DFT results

When a Ga2AlP3(11-20) slab (P3m1) (5.8-Å-thick slab) is calculated with PBE (remark: doubtful: it includes the strain energy of another functional's geometry), the E_surf is 0.8 J m⁻².
When the (001) surface of α-PbO2-type SnO2 (Pbcn) (7.9 Å film) is calculated with SevenNet-0 (machine-learned potential), the E_surf is 1.3 J m⁻².
When a CaGaN(100) slab (P4/nmm) (3.5-Å-thick slab) is calculated with PBEsol, the E_surf is 1.0 J m⁻².
When the (100) surface of ZrO2 (P42/nmc) (7.2 Å film) is calculated with RPBE (remark: doubtful: it includes the strain energy of another functional's geometry), the E_surf is 0.8 J m⁻². Experimentally, ZrO2 (tetragonal, P42/nmc) has a mean surface energy of 0.9 J/m² (nanostructure, surface enthalpy, nanocrystalline samples, area from XRD crystallite size, oxide melt solution calorimetry).
When the (010) surface of LiCoF4 (P21/c) (4.8 Å film) is calculated with MACE-MPA-0 (machine-learned potential) (remark: not the ground state), the E_surf is 0.3 J m⁻².
We ran PET-OMat-S (machine-learned potential) on a GeHfO4(100) slab (Cmmm) (6.6-Å-thick slab) and found that its E_surf is 0.6 J m⁻².
When the (10-10) surface of wurtzite GaSb (P63mc) (14.9 Å film) is calculated with PBEsol, the E_surf is 0.5 J m⁻².
When a Ti3CN2(100) slab (C2/m) (13.5-Å-thick slab) is calculated with PBEsol, the E_surf is 3.5 J m⁻².
We ran EAM (force field) on a NiCuAl(11-20) slab (P3m1) (4.0-Å-thick slab) and found that its E_surf is 1.6 J m⁻².
We ran PBE on a fcc Al(001) slab (10.1-Å-thick slab) and found that its E_surf is 1.0 J m⁻². As measured, Al (Fm-3m) has a mean surface energy of 1.08 J/m² (at the melting point).
We ran PET-OMAD-S (machine-learned potential) on the (11-20) surface of GaAl2N3 (P-3m1) (4.4 Å film) and found that its E_surf is 3.0 J m⁻².
When a HgZnS2(11-20) slab (P3m1) (5.9-Å-thick slab) is calculated with PBE (remark: doubtful: it includes the strain energy of another functional's geometry), the E_surf is 0.2 J m⁻².
We ran PBE on a CaMg(11-20) slab (R-3m) (7.4-Å-thick slab) and found that its E_surf is 0.5 J m⁻².
When a CuZnS2(11-20) slab (P3m1) (3.7-Å-thick slab) is calculated with PBE, the E_surf is 0.4 J m⁻².
When the (10-10) surface of Sc2InN3 (P-3m1) (11.1 Å film) is calculated with PET-OMat-S+D3(BJ) (machine-learned potential), the E_surf is 3.2 J m⁻².
We ran SevenNet-l3i5 (machine-learned potential) on a CrB-type YGe(010) slab (10.8-Å-thick slab) and found that its E_surf is 0.7 J m⁻².
We ran PBEsol on a LiAgF2(10-10) slab (R-3m) (3.4-Å-thick slab) and found that its E_surf is 0.8 J m⁻².
We ran PBEsol on a rutile-type WO2(110) slab (10.5-Å-thick slab) and found that its E_surf is 1.9 J m⁻².
We ran PBEsol on a HfTiGe2Si2(110) slab (F222) (4.3-Å-thick slab) and found that its E_surf is 1.9 J m⁻².
When a Ga2AlAs3(010) slab (Imm2) (12.2-Å-thick slab) is calculated with optB88-vdW (remark: doubtful: it includes the strain energy of another functional's geometry), the E_surf is 0.7 J m⁻².
We ran PBE on a TiSiC2(11-20) slab (P3m1) (6.5-Å-thick slab) (remark: doubtful: it includes the strain energy of another functional's geometry) and found that its E_surf is 1.9 J m⁻².
When the (001) surface of altaite (PbTe) (9.8-Å-thick slab) is calculated with LDA (remark: doubtful: it includes the strain energy of another functional's geometry), the E_surf is 0.3 J m⁻².
We ran PBE+D3(BJ) on the (100) surface of AlGaN2 (P-4m2) (11.0 Å film) (remark: doubtful: it includes the strain energy of another functional's geometry) and found that its E_surf is 2.4 J m⁻².
When a L12 Fe3Ni(111) slab (6.0-Å-thick slab) is calculated with vdW-DF (remark: doubtful: it includes the strain energy of another functional's geometry), the E_surf is 1.9 J m⁻².